Simulation summary

1. gaseous CrS3, name: chromium trisulfide: ωB97M-V//ωB97X-D3(BJ) (remark: spin-contaminated) proportion of S 3p character in the extra electron's orbital in the optimised anion structure 100 %, root-mean-square orbital radius r_rms of the excess electron (relaxed anion) 2.4 Å